Formula; System; Method; Remark; Stable charge state q for all Fermi levels in the gap of the MoS2 monolayer [e]
an O vacancy with added 2 H near the interface of amorphous SiO2 on monolayer MoS2; 1.8 Å into the amorphous SiO2 from interface 1; HSE06+D3(BJ); "one site in one model; shallow levels aren't counted"; 0.00
an O dangling bond (backed by two Al) with Cl in place of the O near the interface of amorphous Al2O3 on monolayer MoS2; 2.0 Å into the amorphous Al2O3 from interface 2; HISS; "one site in one model; shallow levels aren't counted"; 0.00